compound; symmetry; theory; photon energy at which the direct absorption coefficient reaches 1 μm⁻¹ [eV]; computed E_onset − E_g [eV]; photon energy at which the direct absorption coefficient reaches 10 μm⁻¹ [eV]; direct absorption coefficient at 589 nm [per μm]; ideal solar cell efficiency η (thickness L = 0.5 μm, direct absorption) [%]
Li2ZnS2; P3m1; r²SCAN shifted to the HSE06 gap; 3.47; 0.13; 4.50; 0.00; 1.5
BaYb2CoO5; Pnma; r²SCAN+U shifted to the HSE06 gap; 3.39; 0.05; 3.48; 0.00; 1.7
N3H13S2O8; No. 5; r²SCAN+rVV10 shifted to the HSE06 gap; 8.50; 1.52; 9.37; 0.00; 0.0
Mo4InK5O16; No. 15; r²SCAN shifted to the HSE06 gap; 5.23; 0.18; 5.72; 0.00; 0.0